Simulation summary

At the HSE06 level, wurtzite Ga0.75Sc0.25N alloyed with B at 4.17% of the cation sites (zero stress, one Ga34Sc12B2N48 special quasirandom structure (SQS)) (remark: the same calculation in r2SCAN+rVV10 missed its lab check) shows an optical permittivity perpendicular to c of 5.35 and an optical permittivity along c of 5.51.